Calculations on C6H16O14 (space group P-1) (at 2 GPa) with r2SCAN+D3(BJ) yield a hole mass (harmonic mean over directions) of 1.813 m_e. Calculations on orthorhombic tridymite (silicon dioxide) (space group C222_1) (+2% uniaxial deformation along [100], cell otherwise fixed) with r2SCAN (remark: doubtful) yield a hole mass (harmonic mean over directions) of 2.290 m_e. With LDA, we obtain for C28H16N2 (space group C2/c) (remark: doubtful) a hole mass (harmonic mean over directions) of 5.110 m_e. Calculations on Pb4GeSTe4 (space group I4mm) with r2SCAN yield a hole mass (harmonic mean over directions) of 0.143 m_e. With optB88-vdW, we obtain for Mg4CdZnS6 (space group P2/m) a hole mass (harmonic mean over directions) of 0.835 m_e. Calculations on sulphuryl chloride (SO2Cl2) (space group Fdd2) (at 2 GPa) with r2SCAN+rVV10 (remark: doubtful) yield a hole mass (harmonic mean over directions) of 4.912 m_e. Calculations on Ba2PbUO6 (space group Fm-3m) with optB86b-vdW yield a hole mass (harmonic mean over directions) of 1.767 m_e. Calculations on Ca4MgTe4S (space group Immm) with GLLB-SC yield a hole mass (harmonic mean over directions) of 0.633 m_e. With r2SCAN, we obtain for ordered Ba0.5Sr0.5AgP (space group P-3m1) a hole mass (harmonic mean over directions) of 0.121 m_e. With r2SCAN+rVV10, we obtain for Ca3In2O6 (space group I4/mmm) a hole mass (harmonic mean over directions) of 0.908 m_e and a median energy of the optical transitions of 7.834 eV. Calculations on m-lanthanum niobate (+0.75% [100]/[010] shear strain) with r2SCAN+D3(BJ)-ATM+SOC yield a hole mass (harmonic mean over directions) of 1.838 m_e. Calculations on Sr3Lu2O5Te (space group P4/mmm) with SCAN yield a hole mass (harmonic mean over directions) of 0.709 m_e. With r2SCAN+rVV10, we obtain for C2H6Hg (space group P21/c) (remark: doubtful) a hole mass (harmonic mean over directions) of 1.960 m_e. Calculations on ordered GaP0.875Sb0.125 (space group I-42m) ((001) in-plane biaxial strain of +1.6%) with r2SCAN yield a hole mass (harmonic mean over directions) of 0.210 m_e, an energy relative to the unstrained cell of 4.553 meV/atom and a mean in-plane stress, positive in tension of 2.157 GPa. Calculations on LiCd2InSe4 (space group I-42m) ((001) in-plane biaxial strain of -3%) with PBEsol yield a hole mass (harmonic mean over directions) of 0.277 m_e, an energy relative to the unstrained cell of 6.143 meV/atom and a mean in-plane stress, positive in tension of -1.224 GPa. Calculations on Ba2La2O5 (space group P4/mmm) with LDA (remark: doubtful) yield a hole mass (harmonic mean over directions) of 0.987 m_e.